Formula & Symmetry & Functional & Result \\
\hline
SnSi4Ge5 & R3m, No. 160 & GFN1-xTB (tight binding) & C44 29.01 GPa; VRH Poisson's ratio 0.300; hardness (Vickers, empirical estimate) 5.003 GPa; aggregate compressional wave velocity VP 5.308 km/s; aggregate shear-wave velocity VS 2.839 km/s; θD from elastic constants 327.3 K \\
InNaSe & P4/mmm & PBE & electronic density of states near the Fermi level (within about 0.2 eV) 0.340 states/eV per atom; mean Fermi velocity ⟨vF⟩ 6.319 10⁵ m/s; G_VRH 9.92 GPa; VRH Young's modulus 25.30 GPa; C11 30.63 GPa; C12 15.79 GPa \\
L10 GaTi & P4/mmm, No. 123 & MACE-MPA-0 (machine-learned potential) & ΔHf -0.5 eV per atom \\
CoCu3 intermetallic & Pmm2, No. 25 & PET-OMat-S (machine-learned potential) & V/N 12 A^3/atom \\